| Crystal | Space group | System | Method | Remark | Result |
|---|---|---|---|---|---|
| NdRhSi2 | Cmcm | - | DFT-r2SCAN | - | real part of the dielectric constant at a wavelength of 633 nm 1.8; ε2 at 633 nm 13 |
| orthorhombic NbW3Mo4 | #47 | - | DFT-r2SCAN | - | ε2 at 0.5 eV excluding the intraband (Drude) term 33; ε2 at 0.75 eV excluding the intraband (Drude) term 25; ε2 at 1 eV excluding the intraband (Drude) term 29; ε2 at 1.25 eV excluding the intraband (Drude) term 33; ε2 at 1.5 eV excluding the intraband (Drude) term 34; ε2 at 2 eV excluding the intraband (Drude) term 23 |
| LuMn2Si2 | I4/mmm | - | DFT-r2SCAN | - | ρλ figure of merit along the worst transport axis 19.1 ×10⁻¹⁶ Ω m² |
| tetragonal C2H12Cl4N4O2OsS2 | #81 | - | r2SCAN+rVV10 | - | Os spin moment magnitude (with SOC) 0.97 μ_B |
| tetragonal Sc5RhAu4 | #123 | - | DFT-r2SCAN | - | ⟨q_Bader⟩(Sc) 1.64 e; ⟨q_Bader⟩(Rh) -1.69 e; ⟨q_Bader⟩(Au) -1.63 e |
| orthorhombic CsNaReH9 | #62 | - | DFT-HSE06 | - | calculated Eg 6.25 eV |
| hexagonal Ti3Co2Zn3 | #189 | - | DFT-r2SCAN | - | wavelength of the reflectance dip 460 nm; R at the reflectance dip 51 % |
| trigonal calcium magnesium nitride | #164 | - | r2SCAN with spin–orbit coupling | - | spin splitting ΔEVB 0.00 meV; valence-band linear Rashba/Dresselhaus spin-splitting coefficient 0.00 eV Å; CB spin splitting 0.00 meV; spin-splitting parameter α of the conduction band 0.00 eV Å |
| hexagonal Y3Ni2RhIn3 | #189 | - | DFT-r2SCAN | metallic, and in good metals electrons carry most of the heat | bulk/shear modulus ratio 3.67; longitudinal sound velocity 4.18 km s⁻¹; shear-wave speed cs 1.87 km s⁻¹; average acoustic velocity 2.11 km s⁻¹; Debye temperature 229 K; glass limit of κ_lat 0.59 W/m·K |
| rhombohedral MgAg12Zn6 | #148 | - | DFT-r2SCAN | - | Vzz at the Mg nucleus 0.00 ×10²¹ V/m²; Vzz at the Zn nucleus -0.89 ×10²¹ V/m²; ηQ(Zn) 0.55; Zn NQCC (absolute value) 2.61 MHz; highest pure quadrupole resonance frequency of zinc 0.744 MHz |
| monoclinic Sc2Fe2B2C | #12 | - | DFT-r2SCAN | - | Vzz at the Sc nucleus -1.63 ×10²¹ V/m²; ηQ(Sc) 0.50; Sc NQCC (absolute value) 8.65 MHz; highest pure quadrupole resonance frequency of scandium 1.80 MHz; Vzz at the Fe nucleus -1.82 ×10²¹ V/m²; ηQ(Fe) 0.58 |
| MgGeIrO6 | P-31c | 193Ir Mössbauer spectrum | DFT-r2SCAN | - | Ir isomer shift relative to Ir metal 0.79 mm/s |